According to r²SCAN, ZnSi4C3N2 in I-4m2 (temperature: 300, grain: 20) has a lattice thermal conductivity along c at 300 K by the Boltzmann equation in r2SCAN of 52.22 W/(m K).

At the r2SCAN+rVV10 level, InSiPS in Pmn2_1 shows a density of 4.12 g/cm³, an energy above competing phases of 118 meV/atom and a cohesive energy of 3.86 eV/atom.